- BiSb<sub>3</sub>SeTe<sub>5</sub>, phosphorus at the tellurium position (P<sub>Te</sub>) (site 1 of 5) in a sheet, 20% P-doped: PBE calculated largest energy gap near the Fermi level 0.763 eV, calculated energy of the lowest unoccupied state relative to the highest occupied state 0.000 eV
- ordered In<sub>0.5</sub>Al<sub>0.5</sub>Se, atomically thin sheet: revTPSS calculated band gap E<sub>g</sub> 2.12 eV
- Al<sub>2</sub>NiPt in I4/mmm, gold at the platinum position (Au<sub>Pt</sub>), sublattice concentration 1/8: AM05 average DOS within approximately ±0.4 eV of the Fermi level 0.391 states/eV per atom
- rutile VO2 in P42/mnm, (001) surface, 5.7 Å film: PET-OMat-S (machine-learned potential) surface energy σ 1.23 J/m^2